| compound | symmetry | functional | result |
|---|---|---|---|
| FeCoIr2 | I-4m2 | r²SCAN | iron 3d occupation number per atom 6.6; Fe 3d-band center vs. E_F (occupied states) -3.28 eV; cobalt 3d occupation number per atom 7.7; Co 3d-band center vs. E_F (occupied states) -2.48 eV; iridium 5d occupation number per atom 8.0; Ir 5d-band center vs. E_F (occupied states) -3.72 eV |
| Sr5Rh3 | P6_3/mcm | r²SCAN | rhodium 4d occupation number per atom 9.1; Rh 4d-band center vs. E_F (occupied states) -1.39 eV |